Calculated properties

Ge8 Si7 Sn1 (P-4m2), +4.5% shear, axes [001] and [100] by PW91 → strain energy 8.813 meV atom⁻¹, shear stress component 2.724 GPa